Simulation summary

| formula | space group | theory | average net Bader charge per La atom [e] | average net Bader charge per Cu atom [e] | average net Bader charge per Si atom [e] |
|---|---|---|---|---|---|
| LaCuSi2 | Cmcm | r²SCAN | 1.48 | -0.45 | -0.51 |